crystal; space group; functional; remark; formation energy referenced to the Pm-3n phases of Nb3Cu and Nb3Pb [meV per atom]
Nb12Cu3Pb; Fm-3; HSEsol; doubtful: it includes the strain energy of another functional's geometry; 38.13
Nb6CuPb; Pm-3; r²SCAN+SOC; doubtful: it includes the strain energy of another functional's geometry; 62.04